First-principles data

Task: estimate the PET-OMat-S (machine-learned potential) result for Ni2RuSi6 (P-3m1, #164) (under biaxial strain of +1.6% in the (0001) plane).
Answer: energy relative to the unstrained cell 4.697 meV/atom and mean in-plane stress, positive in tension 3.525 GPa

Task: estimate the MACE-MPA-0+D3(BJ) (machine-learned potential) result for Ga6AsN5 (P31m, #157) (under biaxial strain of +2.4% in the (0001) plane).
Answer: energy relative to the unstrained cell 10.84 meV/atom and mean in-plane stress, positive in tension 5.324 GPa

Task: estimate the PET-MAD-S 1.6 (machine-learned potential) result for 2H-copper indium oxide (P63/mmc, #194) (under biaxial strain of -0.8% in the (11-20) plane).
Answer: energy relative to the unstrained cell 1.448 meV/atom and mean in-plane stress, positive in tension -2.144 GPa

Q: What does DFT-PBEsol give for CdCsI2Br (Pmmm, #47) (+1.2% uniaxial strain parallel to [010])?
A: The energy relative to the unstrained cell is 0.617 meV/atom and the uniaxial stress, positive in tension is 0.481 GPa.